DFT results

Calculations on Zr₃Mn₃AlAs₂ (P6̄2m, no. 189) with r²SCAN yield a formation energy of -0.8 eV/atom.

With r²SCAN, we obtain for Si: the Si(001) surface with 1 Ge and 2 Si added, structure 079a50 an energy from the start of -1.32 eV.